Calculated properties

crystal & space group & case & theory & remark & isotropic hyperfine parameter a(⁶⁹Ga) [MHz] & axial hyperfine coupling constant b of ⁶⁹Ga (with A∥ = a + 2b) [MHz] \\
\hline
wurtzite gallium nitride & P6$_3$mc & manganese-for-gallium substitution (Mn$_{\mathrm{Ga}}$), charge +1, spin 3/2, about Cs symmetry, nucleus: Ga with 4 N at 1.93 to 2.00 Å, 3.2 Å from the atom with the most spin, mean of 2 alike & PBEsol on HSE06 geometries & the isotropic part lacks core polarization & 25.3 & 2.03 \\